Relaxed structures from a DFT study of these cases:
- an inhibitor layer of octylphosphonic acid (bound by OctPO3H2 → PC8H18O3* + ½ H2) on bare Ru(0001)
- a full inhibitor layer of octylphosphonic acid (bound by OctPO3H2 → PC8H18O3* + ½ H2) on bare Ru(0001)

They can include metastable forms and reference structures, such as a clean host or a free molecule. Learned potentials proposed many of the starting structures, and made any amorphous part.

A slab (C64H144O24P8Ru100), relaxed in r2SCAN+rVV10 with the first 50 atoms held:
340
Lattice="13.485 0 0 -6.7425 11.6784 0 0 0 32.5" pbc="T T F"
Ru 0 1.557 6
Ru 2.697 1.557 6
Ru 5.394 1.557 6
Ru 8.091 1.557 6
Ru 10.788 1.557 6
Ru -1.349 3.893 6
Ru 1.348 3.893 6
Ru 4.045 3.893 6
Ru 6.742 3.893 6
Ru 9.439 3.893 6
Ru -2.697 6.229 6
Ru 0 6.229 6
Ru 2.697 6.229 6
Ru 5.394 6.229 6
Ru 8.091 6.229 6
Ru -4.046 8.564 6
Ru -1.349 8.564 6
Ru 1.348 8.564 6
Ru 4.045 8.564 6
Ru 6.742 8.564 6
Ru -5.394 10.9 6
Ru -2.697 10.9 6
Ru 0 10.9 6
Ru 2.697 10.9 6
Ru 5.394 10.9 6
Ru 1.348 0.779 8.126
Ru 4.045 0.779 8.126
Ru 6.742 0.779 8.126
Ru 9.439 0.779 8.126
Ru 12.136 0.779 8.126
Ru 0 3.114 8.126
Ru 2.697 3.114 8.126
Ru 5.394 3.114 8.126
Ru 8.091 3.114 8.126
Ru 10.788 3.114 8.126
Ru -1.349 5.45 8.126
Ru 1.348 5.45 8.126
Ru 4.045 5.45 8.126
Ru 6.742 5.45 8.126
Ru 9.439 5.45 8.126
Ru -2.697 7.786 8.126
Ru 0 7.786 8.126
Ru 2.697 7.786 8.126
Ru 5.394 7.786 8.126
Ru 8.091 7.786 8.126
Ru -4.046 10.121 8.126
Ru -1.349 10.121 8.126
Ru 1.348 10.121 8.126
Ru 4.045 10.121 8.126
Ru 6.742 10.121 8.126
Ru 2.696 1.553 10.244
Ru 1.352 3.895 10.239
Ru 6.741 8.555 10.243
Ru -0.002 1.552 10.258
Ru 5.394 1.563 10.261
Ru 8.104 1.555 10.258
Ru 10.783 1.558 10.267
Ru -1.354 3.9 10.252
Ru 4.054 3.895 10.253
Ru 6.744 3.894 10.261
Ru 9.437 3.901 10.266
Ru -2.698 6.236 10.279
Ru -0.007 6.232 10.256
Ru 2.7 6.226 10.263
Ru 5.397 6.233 10.259
Ru 8.1 6.233 10.27
Ru -4.041 8.561 10.26
Ru -1.359 8.558 10.274
Ru 1.348 8.561 10.256
Ru 4.051 8.558 10.253
Ru -5.398 10.896 10.253
Ru -2.695 10.901 10.259
Ru 0.001 10.889 10.253
Ru 2.699 10.901 10.262
Ru 5.395 10.896 10.258
Ru 1.351 0.772 12.285
Ru 4.045 0.796 12.291
Ru 6.757 0.776 12.269
Ru 9.448 0.771 12.324
Ru 12.132 0.774 12.293
Ru 0.008 3.13 12.276
Ru 2.694 3.109 12.258
Ru 5.397 3.124 12.307
Ru 8.097 3.099 12.286
Ru 10.805 3.138 12.295
Ru 1.328 5.44 12.269
Ru -1.346 5.458 12.273
Ru 4.058 5.473 12.304
Ru 6.748 5.487 12.313
Ru 9.446 5.462 12.333
Ru -2.723 7.784 12.35
Ru -0.001 7.781 12.306
Ru 2.722 7.77 12.299
Ru 5.418 7.772 12.268
Ru 8.064 7.784 12.273
Ru -4.048 10.13 12.288
Ru -1.347 10.126 12.29
Ru 1.355 10.104 12.28
Ru 4.069 10.098 12.296
Ru 6.733 10.084 12.284
O 2.71 3.129 14.316
O 1.304 0.674 14.425
O 4.139 0.825 14.416
O 12.103 0.862 14.4
O 8.084 3.048 14.402
O 11.02 3.232 14.405
O 1.173 5.4 14.358
O 6.808 10.03 14.378
O 1.42 10.06 14.359
O -1.313 10.288 14.371
O 9.455 0.612 14.517
O 6.691 0.762 14.505
O 3.991 5.377 14.509
O 0.177 7.73 14.476
O 0.003 2.98 14.562
O 5.273 3.299 14.555
O 9.324 5.334 14.559
O 3.937 10.081 14.602
O -4.174 10.276 14.607
H 6.819 1.716 14.719
H 0.762 2.352 14.677
H 6.108 4.512 14.664
O 6.852 5.236 14.669
O -3.214 8.032 14.67
H 3.802 9.122 14.727
H -3.924 9.279 14.713
H 3.31 6.568 14.759
O 2.663 7.406 14.813
P 5.306 0.014 14.907
P 12.073 2.28 14.918
P 3.879 3.882 14.909
P -5.593 10.931 14.928
P 8.19 4.432 15.008
P 1.212 6.752 15.017
P 2.545 10.868 14.959
H -3.065 5.716 15.488
H -0.608 8.3 15.484
P -2.6 7.729 16.018
O -2.437 6.182 16.163
O -1.237 8.386 16.315
C 11.899 2.185 16.695
C 3.591 3.756 16.682
C 2.326 10.601 16.729
C -5.951 10.979 16.695
H 6.444 11.102 16.682
C -1.439 11.565 16.702
H 10.858 1.863 16.782
H 2.501 3.777 16.785
C 8.207 4.138 16.785
H -0.087 6.08 16.815
C 0.956 6.408 16.766
H 2.551 9.536 16.841
H -1.036 10.571 16.917
H 1.248 10.686 16.894
H 12.502 1.347 17.047
H 3.885 2.741 16.971
H 7.323 3.512 16.96
H 9.075 3.496 16.971
H 1.558 5.515 16.952
H -2.496 11.529 16.979
H 1.287 1.364 17.087
H -1.829 4.293 17.132
H -3.699 9.48 17.054
H 7.702 9.984 17.115
H 7.095 0.932 17.314
H 5.664 1.939 17.328
H 3.887 5.801 17.279
H 7.471 6.082 17.368
H -4.56 7.982 17.394
C -3.567 8.435 17.354
C 6.025 0.929 17.549
H 5.313 4.811 17.468
H 2.507 0.244 17.633
C 1.423 0.385 17.56
C -1.362 3.411 17.573
H -0.29 3.632 17.648
C 4.223 4.804 17.586
H 0.753 8.396 17.593
H 4.16 11.377 17.564
C 8.203 5.342 17.718
H 9.184 5.819 17.681
H 9.515 0.762 17.755
C 1.235 7.449 17.842
C 3.087 11.391 17.78
H 2.313 7.643 17.905
H -1.83 8.746 18.583
C -2.86 8.402 18.71
H 10.468 2.911 18.838
H 13.21 0.457 18.869
C 0.816 0.379 18.958
C 5.813 0.607 19.025
C 11.537 3.138 18.955
C 3.845 4.552 19.04
H 2.77 4.331 19.089
H -0.351 6.736 19.088
H -2.795 7.373 19.08
H 6.874 4.544 19.212
C 7.887 4.961 19.16
C 0.714 6.972 19.192
H 3.153 9.77 19.185
C 2.835 10.82 19.17
H -0.659 11.233 19.194
H 4.739 0.675 19.251
H -3.609 10.309 19.319
H 11.982 2.22 19.357
H 1.079 2.463 19.441
H 4.345 3.639 19.393
H 1.754 10.805 19.361
H -5.743 11.085 19.429
H 8.561 4.158 19.483
H 1.206 6.027 19.463
H -2.277 5.162 19.626
H 3.569 6.583 19.684
C -3.555 9.292 19.729
H 7.661 1.398 19.799
H 6.324 2.532 19.847
H 7.356 6.955 19.765
C 1.31 1.484 19.882
H 5.198 5.987 19.927
H -4.593 8.964 19.868
H 2.405 1.441 19.968
C 6.584 1.479 20.002
C -1.8 4.242 19.991
C 4.142 5.7 19.993
H -0.739 4.483 20.131
C 8.003 6.139 20.117
H 9.026 6.529 20.082
H 0.383 8.912 20.054
H 4.618 11.546 20.133
H 9.987 0.948 20.274
C 0.896 7.977 20.318
C 3.533 11.568 20.297
H 1.956 8.239 20.418
H -1.818 9.673 20.938
C -2.857 9.348 21.079
H -0.414 1.376 21.151
H 10.01 3.597 21.179
C 0.677 1.379 21.263
C 11.073 3.831 21.326
C 6.303 1.095 21.448
C 3.789 5.337 21.428
H 2.759 4.957 21.454
H -0.689 7.21 21.544
H -2.803 8.341 21.513
H 6.52 0.027 21.584
H 5.227 1.209 21.646
H 11.538 2.891 21.648
H 6.633 5.415 21.617
C 7.655 5.811 21.562
H -3.591 11.294 21.604
H 0.93 0.406 21.701
C 0.369 7.473 21.653
H 3.473 9.925 21.686
C 3.218 10.993 21.671
H 0.788 3.457 21.821
H 4.42 4.498 21.753
H 2.135 11.044 21.844
H 8.309 5.007 21.919
H 0.885 6.539 21.917
C -3.558 10.289 22.047
H -2.729 5.806 22.133
H 3.242 7.294 22.132
H 7.145 7.829 22.104
C 1.067 2.479 22.239
H -4.603 9.973 22.161
H 8.165 1.764 22.296
H 6.891 2.971 22.327
H 2.159 2.502 22.359
C -2.271 4.855 22.442
C 3.914 6.479 22.426
H 4.927 6.897 22.393
H 8.811 7.401 22.435
C 7.089 1.901 22.471
C 7.783 7.017 22.482
H 0.005 9.403 22.532
H -1.209 5.072 22.608
H 5.029 11.591 22.669
C 10.688 0.016 22.81
H 10.481 1.094 22.769
C 0.525 8.472 22.791
H 1.582 8.743 22.904
H -1.869 10.7 23.315
C -2.91 10.37 23.42
H -0.684 2.262 23.455
C 0.401 2.3 23.597
H 9.516 4.195 23.58
C 10.58 4.393 23.749
H 2.576 5.602 23.85
C 3.582 6.036 23.845
H 3.085 0.64 23.923
C 6.754 1.513 23.906
C 7.425 6.734 23.934
H -2.866 9.367 23.866
H 6.927 0.437 24.034
H 0.682 1.323 24.005
H 11.017 3.431 24.039
H 6.406 6.337 23.987
H -1.066 7.68 23.989
H 5.681 1.668 24.074
H 4.259 5.223 24.134
C -0.013 7.951 24.117
H 0.472 4.377 24.211
H 3.735 10.081 24.209
C 3.562 11.163 24.184
H 8.077 5.944 24.321
H 2.485 11.301 24.334
H 0.508 7.019 24.374
H 6.888 8.772 24.446
H -4.693 11 24.434
C -3.644 11.313 24.364
C 0.749 3.392 24.597
H -3.132 6.371 24.611
H 2.948 7.954 24.617
H 8.628 2.115 24.811
H 1.823 3.41 24.802
H 7.384 3.364 24.843
C 7.544 7.975 24.809
H 8.566 8.364 24.797
C 7.557 2.288 24.94
C -2.736 5.389 24.887
C 3.654 7.16 24.867
H 4.652 7.606 24.898
H -0.412 9.872 25.033
H -1.681 5.521 25.137
H 5.407 11.649 25.216
C 11.075 0.148 25.318
H 10.923 1.231 25.316
C 0.128 8.95 25.256
H 1.175 9.214 25.423
H 0.229 3.25 25.546
H 4.746 0.033 25.717
H 10.228 5.062 25.789
H 7.277 7.771 25.848
C -3.033 11.368 25.757
H 3.414 6.809 25.873
H 7.291 1.998 25.958
H -0.269 8.552 26.193
H -3.032 10.378 26.221
H 4.022 11.448 26.293
H 3.158 0.366 26.412
